| Crystal | Space group | System | Functional | Remark | Result |
|---|---|---|---|---|---|
| TaNbPt | P4/nmm | - | SevenNet-l3i5 (machine-learned potential) | - | shear modulus (VRH average) 42.36 GPa; Young's modulus (Voigt–Reuss–Hill average) 118.3 GPa; elastic stiffness constant C11 228.2 GPa; elastic stiffness constant C12 171.5 GPa; elastic stiffness constant C13 166.9 GPa; elastic stiffness constant C33 243.0 GPa |
| Zr5IrIn4 | P4/mmm | - | GGA-PBEsol | - | density of electronic states g(E) within roughly 0.2 eV on either side of the Fermi level 0.670 states/eV per atom |
| BaZrS4 | C2/c | in the BaTiS4 lattice | HSE | doubtful | electron effective mass m* 1.32 mₑ |
| GdCdAsO | P4/nmm | (001)-plane biaxial strain: -1.6% | HLE17 | - | largest local magnetic moment (spin contribution) 6.576 μB |